First-principles data

Within HSE06, BaLuTe<sub>2</sub>H (space group P4/mmm) is found to have a calculated band gap E<sub>g</sub> of 1.5 eV.

Within HSE06+D3, SO<sub>2</sub>Cl<sub>2</sub> (space group Fdd2) (at 4 GPa) is found to have a calculated band gap E<sub>g</sub> of 5.9 eV.